Simulation summary

barium yttrium tin oxide (Ba₄YSn₃O₁₂) (Im3̄m) was studied in r2SCAN meta-GGA, where its unscreened plasma energy of free electrons equals 1.31 eV, its lowest plasmon equals 0.75 eV, its width of clear window above plasmon equals 0.00 eV, its sunlight absorbed by an opaque piece equals 90 %, its daylight through a 10 nm film equals 97 % and its mean interband ε2 from 800 to 2500 nm equals 0.74.
Within r2SCAN+rVV10 shifted to the HSE06 gap, CsPuBr2Cl6 (P-1) is found to have a theoretical onset above band gap of 0.34 eV, an onset of direct absorption at 10 per μm of 2.90 eV, a direct absorption at 589 nm of 3.1 per μm and an efficiency of an ideal solar cell 0.5 μm thick by direct absorption of 18.6 %.
VFe₂Ni₅ intermetallic (Fmm2) was studied in r2SCAN meta-GGA, where its site moments (V) equals -1.39 μB and its site moments (Fe) equals 2.99 μB.
Within r2SCAN shifted to the HSE06 gap, francium chromium sulfide (FrCr₃S₅) (C2/m) is found to have a refractive index at long wavelengths of 2.79, an electronic permittivity of 7.79, a refractive index at 589 nm of 3.33, a birefringence at long wavelengths of 0.174, a birefringence at 589 nm of 0.320 and an onset of direct absorption at 1 per μm of 2.19 eV.